Compound	Symmetry	Case	Functional	Remark	Result
GaInPAs	Cm, no. 8	(010) surface, slab thickness = 10.3 Å	DFT (r2SCAN)	-	electron affinity 3.79 eV
platinum monogermanide	-	(010)-oriented film, ≈7-Å-thick layer	DFT (PBEsol)	-	work function 4.79 eV
lithium thallium telluride (Li₃TlTe₃)	Pm3̄m, no. 221	thallium-site lead, 1 out of 8	r²SCAN+rVV10	doubtful	substitution energy -0.28 eV
ZnCdMg₂S₂O₂	Pm, no. 6	oxygen-site nitrogen (next to 2 Mg), 25% N substitution	WC	-	net spin moment of the cell 1 μB; largest spin moment on one atom 0.238 μB